Calculated properties

Calculations on YTe2S (space group Cmcm) with r2SCAN+rVV10 yield a mean atoms-in-molecules (AIM) basin volume for Y of 15.7 Å3, a mean atoms-in-molecules (AIM) basin volume for Te of 31.0 Å3 and a mean atoms-in-molecules (AIM) basin volume for S of 29.2 Å3.